Calculated properties

* RhGaS in Pmn21: HSE frequency of the lowest Γ-point optical mode (negative values denote imaginary frequencies) 86.32 cm⁻¹
* ScPdSn in F-43m: vdW-DF3-opt1 density of states N(E) averaged over approximately EF ± 0.2 eV 0.941 states/eV per atom, Fermi velocity averaged over the Fermi surface 3.357 10⁵ m/s
* MgZnCdSnSe4 in I-4: MACE-MPA-0 (machine-learned potential) (remark: without LO-TO splitting) ω_max(Γ) 232 cm⁻¹
* Ti3S2Se4 in P3m1: r2SCAN+rVV10 bulk modulus B0 38 GPa
* L12 Pt3Cd, -1.6% (001) biaxial strain: r²SCAN density of states N(E) averaged over approximately EF ± 0.2 eV 0.869 states/eV per atom, Fermi velocity averaged over the Fermi surface 4.545 10⁵ m/s, ΔE vs. the undeformed cell 5.083 meV/atom, avg. in-plane stress (+ = tension) -3.416 GPa
* AgNCO in Cmcm: rVV10 cell volume per atom 15.3 Å³ per atom
* Rb4AuI3 in Cmmm, at a pressure of 2 GPa: r²SCAN (remark: without LO-TO splitting) ω_max(Γ) 113 cm⁻¹
* Mo4N3 in Cmmm: r²SCAN formation energy -0.37 eV per atom